Calculated properties

TaFeSi (space group Ama2)
functional: r²SCAN
maximum spin polarization of the current over all directions: 8 %
maximum altermagnetic spin splitting: 0.43 eV
avg. altermagnetic splitting ΔE_avg: 0.071 eV
E(lowest non-altermagnetic order) − E(lowest altermagnetic order): 10.3 meV per magnetic atom

FeCrO4 (space group I4_1md)
functional: r2SCAN+U
formation energy: -1.64 eV atom⁻¹

calcite-type AlBO3
functional: AFQMC on cohesion (against r2SCAN)
cohesive energy correction ΔE_coh from AFQMC: -0.02 eV atom⁻¹

Nb5Ru4B (space group Pm)
functional: r²SCAN
volume: 14.9 Å3/atom

WB4 (space group Immm)
functional: r²SCAN
modulus of rigidity: 262.9 GPa
tensile modulus: 611 GPa

Magnéli phase Ti6O11 (space group P-1)
functional: r2SCAN+DMFT at 600 K
DMFT fractional weight of one magnetic ion species in the states at the poorer gap edge: 46 %

InThMo2N5 (space group P4/nmm)
functional: r²SCAN
formation energy: -0.55 eV atom⁻¹

ScTiMn2Ge2 (space group P-62m)
functional: r²SCAN
formation energy: -0.61 eV atom⁻¹

Cd2SnGeP4 (space group I-4)
functional: r²SCAN
density: 4.68 g/cm3
energy above the lowest-energy combination of other phases: 4 meV/atom
energy of cohesion: 3.02 eV atom⁻¹

Y2Zn2TaN5 (space group Cmc2_1)
functional: r²SCAN
magnetic moment per atom: 0.00 μB per atom

Y2MoO5 (space group C2/m)
functional: r²SCAN
magnetic moment per atom: 0.00 μB per atom

MoCoPt2 (space group P-1)
functional: r²SCAN
volume: 14.1 Å3/atom

NbSeF2 (space group R32)
functional: r2SCAN+rVV10
formation energy: -2.35 eV atom⁻¹

ScN (space group P6_3/mmc)
functional: r²SCAN
formation energy: -2.05 eV atom⁻¹
expt.: ScN (Fm-3m): formation enthalpy -75 kcal/mol (298 K)

Li2BeCl4 (space group Pnma)
functional: evGW0
theoretical energy gap: 9.98 eV

Zn3CoTaN4 (space group Pm)
functional: r²SCAN
volume: 14.3 Å3/atom